Computed values

At the rev-vdW-DF2 level, O-precovered Mo(110) (4.6 O per nm²) with adsorbed Mo(C$_6$H$_6$)$_2$ (supercell area of 1.75 nm²) shows a shortest adsorbate-to-substrate C–Mo bond distance of 2.27 angstrom, a longest Mo-C bond length in the adsorbate of 2.50 angstrom and a length of the longest C-C bond within the adsorbed species of 1.49 angstrom.